[DFT-PBE] CdPbSSe (P3m1), on the lattice of CdHgSSe: lowest Γ-point phonon frequency excluding acoustic modes (imaginary reported as negative) = -25.62 cm⁻¹
[SevenNet-l3i5 (machine-learned potential)] trigonal ordered HgS0.75Se0.25 (P3m1): lowest Γ-point phonon frequency excluding acoustic modes (imaginary reported as negative) = 19.94 cm⁻¹